Simulation summary

When a neutral Sr-on-Ca antisite defect in trigonal SrCaSi (space group P31m) (calculated in a cell of 27 atoms) is calculated with PBEsol, the mean radial displacement of the defect's first coordination shell (positive outward) is 0.036 Å and the largest displacement magnitude among host-lattice atoms is 0.071 Å.

When the neutral Zr vacancy in cubic Ba₂ZrPdO₆ (space group Fm3̄m) (calculated in a cell of 40 atoms) is calculated with r2SCAN, the mean radial displacement of the defect's first coordination shell (positive outward) is 0.113 Å and the largest displacement magnitude among host-lattice atoms is 0.113 Å.